DFT results

Formula	Space group	Method	Valence-band separation E_v1 − E_v2 [eV]
Tl3TeF	Pm-3m	r²SCAN+rVV10	1.29
trigonal CaZrCl6	P-31c	r²SCAN+rVV10	0.00
monoclinic Na2PtRh2O6	C2/m	r2SCAN meta-GGA	0.14
InSb	P42/mnm	r²SCAN+rVV10	0.00
monoclinic C24H26Cl14N4Si	C2/m	r²SCAN+rVV10	0.07
monoclinic Sr2Ti6O11N2	Cm	r2SCAN meta-GGA	0.44
tetragonal SrPaO2N	I4/mcm	r2SCAN meta-GGA	1.16
hexagonal Y3MgAlS7	P6_3	r2SCAN meta-GGA	0.00
C16H16BrNO4	Cc	r²SCAN+rVV10	0.00
wurtzite-kesterite Cu2ZnSiS4	-	r2SCAN meta-GGA	0.01
monoclinic C5H5BrCuN3O2	P2_1/c	r²SCAN+rVV10	0.00
trigonal Sr2ZnH6	P-3m1	r2SCAN meta-GGA	1.58
Li2U4W4O25	C2/c	r2SCAN meta-GGA	0.00
trigonal IrSeCl	P3m1	r²SCAN+rVV10	0.83
cubic BaLaMgNbO6	F-43m	r2SCAN meta-GGA	0.00
monoclinic BaLaSb2Se6	P2_1/c	r²SCAN+rVV10	0.00
Na2BiIO6	P21/c	r2SCAN meta-GGA	0.00
hexagonal Ba3SrNb2O9	P6_3/mmc	r2SCAN meta-GGA	0.00
Sr2YInS5	Cmc21	r2SCAN meta-GGA	0.02
RbNaSrBr4	P21/m	r²SCAN+rVV10	0.00
rhombohedral KYSe2	R-3m	r²SCAN+rVV10	0.00
triclinic C14H14B2N2O12Pt	P-1	r²SCAN+rVV10	0.39
monoclinic C19H13IN2O2	P2_1	r²SCAN+rVV10	0.00
monoclinic ordered GeBr0.5Cl1.5	C2/m	r²SCAN+rVV10	0.09